First-principles data

Crystal	Symmetry	Case	observed	Method	K0 [GPa]
LaMg2Pd	Cmcm, orthorhombic	-	-	GGA-PBE	54
MgHf2Ga2	P4/mbm, tetragonal	-	-	GGA-PBE	103
KSrIr4Ge4	P4/mmm, tetragonal	-	-	r²SCAN	57
FeCr3O4(OH)4	Cm, monoclinic	-	-	r²SCAN	168
KHgVO4	Cmcm	-	-	r²SCAN	50
TlMn3O6	C2/m, monoclinic	-	-	r2SCAN+rVV10	68
MoO3	P-1, triclinic	NSP calculation	-	r2SCAN+rVV10	53
TlCl	P213, cubic	-	TlCl (cubic, Pm-3m): bulk modulus = 23.6 GPa (single crystal, 293 K, from single-crystal elastic constants)	r2SCAN+rVV10	9
WCo2Ir4Ga	P4/mmm, tetragonal	-	-	r²SCAN	271
ScNiB2	Pnma, orthorhombic	-	-	GGA-PBE	173
Ba2Zn2Pt2F3	P4/nmm	-	-	r²SCAN	69
LuAsTe	P4/nmm, tetragonal	-	-	r²SCAN	68